{"formula": "CaB2GeO6", "sg": "R-3, No. 148", "xc": "vdW-DF2", "calculated band gap [eV]": 3.61}
{"formula": "Hf4GaSi", "sg": "I422", "xc": "r2SCAN", "mass density [g/cm3]": 11.78, "average nearest-neighbor distance [Å]": 2.752, "a-axis lattice constant [Å]": 6.626, "lattice parameter c [Å]": 5.213, "avg. NN distance at the Hf site (15 neighbors) [Å]": 3.198}
{"formula": "ScSbO3", "sg": "R3m, No. 160", "xc": "PBEsol", "electron band mass [m_e]": 0.59}
{"formula": "Pt3Zn", "sg": "I4/mmm, No. 139", "xc": "HSE06", "remark": "without LO-TO splitting", "highest optical phonon frequency at Γ [cm^-1]": 189}
{"formula": "ZrVNbN3", "sg": "P3m1, No. 156", "case": "cell parameters taken from ZrTiNbN3", "xc": "PBEsol", "remark": "without LO-TO splitting", "highest optical phonon frequency at Γ [cm^-1]": 542}
{"formula": "RhSc3S6", "sg": "R-3, No. 148", "xc": "LDA", "electron band mass [m_e]": 0.92}
{"formula": "Gd3Pd2Rh4In3", "sg": "Imm2, No. 44", "xc": "r2SCAN", "average volume per atom [A^3/atom]": 18.7}
{"formula": "Ca3SnPb2Te6", "sg": "C2/m, No. 12", "xc": "r2SCAN", "average volume per atom [A^3/atom]": 33.4}